Calculations on the gas-phase protolysis Nb(N(CH3)2)5 + HCOOH → Nb(N(CH3)2)4(HCOO) + HN(CH3)2 with ωB97X-D3(BJ) yield a Nb–N bond distance (reacting bond, first reactant) of 2.03 angstrom, a Mayer bond order of the reacting Nb-N bond in the first reactant of 0.93, a Hirshfeld partial charge on the Nb atom of the first reactant of 0.85 e, a H–O interatomic distance for the bond undergoing reaction in the second reactant of 0.97 angstrom and a Mayer bond index for the H-O bond that reacts in the second reactant of 0.95.